Computed values

With HSE06-D3(BJ)//r²SCAN+rVV10, we obtain for the etch step (*Ge)Ge(OH)3 + H(g) → *Ge• + GeH(OH)3(g) (H• breaking the last Ge-Ge back bond) on H-terminated Ge(111) with one H per top-layer Ge atom (simulation cell with a 1.25 nm² cross-section parallel to the surface) (remark: this method missed its lab check on barriers; no saddle was found; semilocal DFT tends to lower or remove radicals' barriers) an overall barrier height with desorption, max(E_j − E_i) for state j after state i of 0.41 eV.
With rev-vdW-DF2//r²SCAN+rVV10, we obtain for the ligand transfer F* + NbCl5 → Cl* + NbFCl4, which hands Cl to a top Zn atom (originally bonded to 5 F) on (110) surface of ZnF₂ (simulation cell with a 1.65 nm² cross-section parallel to the surface) (remark: not checked against measurements; the product has a lower form) a ΔE (separated reactants → separated products) of 0.00 eV and an E_des of the gaseous product of 1.41 eV.
With RPBE//r²SCAN+rVV10, we obtain for Si–Co–Si-terminated CoSi₂(111) dosed from the pristine state to 8.2 adsorbed Br per nm² (simulation cell with a 1.10 nm² cross-section parallel to the surface) an electron work function of 5.25 eV and a change in surface work function compared with the surface before modification of 0.20 eV.
Calculations on a complex of Hf at the Si position and C at the Si position in beta-Si₃N₄ (total spin moment of 1 μB in the +1 charge state and 0 μB in the 0 charge state, with a metastable structure in the +1 charge state) with DD-r²SCAN yield a total mass-weighted distortion ΔQ (+1/0) of 2.43 amu^½ Å and a largest single-atom relaxation between charge states +1 and 0 of 0.16 Å.